{"formula": "MgCd₂Se₃", "sg": "Imm2", "xc": "HSE06 hybrid DFT", "cell volume per atom [Å3/atom]": 28.1}
{"formula": "Hf2ZrPd4As4", "sg": "I-42m", "xc": "r2SCAN+rVV10", "cell volume per atom [Å3/atom]": 19.9}